First-principles data

[DFT-r2SCAN] CuAu3Al2 [Pmc21, no. 26]: formation energy = -0.26 eV/atom
[DFT-r2SCAN] Mg4Cu3Si2 [P312, no. 149]: formation energy = -0.08 eV/atom
[DFT-r2SCAN] ordered Cd0.75Zn0.25P2 [P21, no. 4]: formation energy = -0.22 eV/atom
[r2SCAN+U] CuMg6Ni11O18 [P-1, no. 2]: formation energy = -1.81 eV/atom
[DFT-r2SCAN] indium arsenate (InAsO4) [Cmcm, no. 63]: formation energy = -1.58 eV/atom [observed: InAsO4 (phase not stated): formation enthalpy = -1.69 eV/atom (298 K)]
[r2SCAN+rVV10] ThZrBi [P4/nmm]: formation energy = -0.53 eV/atom
[r2SCAN+rVV10] Na3ScIr2Te6 [C2/m, no. 12]: formation energy = -0.78 eV/atom
[r2SCAN+rVV10] Os5Ga2Si6 [I4122, no. 98]: formation energy = -0.34 eV/atom
[DFT-r2SCAN] Sc3TiN4 [Cmmm, no. 65]: formation energy = -2.12 eV/atom
[DFT-r2SCAN] CaNiGe3 [Pm-3n, no. 223]: formation energy = -0.35 eV/atom
[DFT-r2SCAN] TiTc2 [Cmmm, no. 65]: formation energy = -0.42 eV/atom
[DFT-r2SCAN] CaTi2O5 [Pmmn, no. 59]: formation energy = -3.38 eV/atom
[DFT-r2SCAN] Mg2Sc7InZrTe14Se2 [R3m, no. 160]: formation energy = -1.30 eV/atom
[r2SCAN+rVV10] Cs2MgHfS4 [Fddd, no. 70]: formation energy = -1.66 eV/atom
[B3LYP] Ba16AcSn15O47F [P1, no. 1]: formation energy = -2.33 eV/atom
[DFT-HSE06] SnTa2O6 [Pnma]: formation energy = -2.54 eV/atom